First-principles data

According to HSE06 hybrid DFT, a Si dangling bond (backed by two Si and one Ge, a model of the Pb1 centre) near the interface of SiO2/Si0.5Ge0.5(001) interface with the Si0.5Ge0.5 strained to Si (distance from interface 1 into the Si0.5Ge0.5: 1.0 Å) (remark: one site in one model; shallow levels aren't counted) has an equilibrium charge state with EF = E_VBM of Si0.5Ge0.5 of 0.00 e and a charge state with the lowest formation energy for EF at the CBM of Si0.5Ge0.5 of -1 e.

According to HSE06 on r2SCAN geometries, the nearest metal to an H on metal at an O vacancy holding one H (charge -1; with two electrons trapped on metals) in amorphous In-Ga-O with In:Ga = 1:1 (remark: such values missed their lab check; a learned potential made the glass; some sites may ionize in a larger cell; most sites are probably less stable than at charge +1) has a gallium-71 quadrupolar coupling magnitude C_Q averaged across 7 sites where the atom is gallium of 15.4 MHz, a lowest gallium-71 quadrupolar coupling magnitude C_Q across 7 sites where the atom is gallium of 8.9 MHz, a maximum magnitude of C_Q(⁷¹Ga) over 7 such Ga sites of 24.4 MHz and a 1σ scatter in the magnitude of C_Q(⁷¹Ga) over 7 sites occupied by Ga of 5.8 MHz.

According to PBE0-D3(BJ)/SMD//B3LYP-D4, the aqueous cleavage of the Si-O bond of Si(OSiH3)2F-OSiH3 (a cluster model of SiO2) by H2O2 (keeping its O-O bond) (3 further explicit waters, etchant at 1 mol/L, associative path) (remark: this method missed its lab check; the change with temperature is unreliable) has a log10 of the Eyring rate constant per bond (s⁻¹) at 80 °C and 1 M etchant of -1.5.

According to PBE0-D3(BJ)//ωB97X-D3(BJ), the gas-phase ligand-exchange reaction Ir(CH2CHCH2)(CO)3 + AlH3 → IrH(CO)3 + AlH2(CH2CHCH2) (remark: not checked against measurements) has a molar reaction enthalpy ΔrH at T = 298 K of -12.6 kJ mol⁻¹.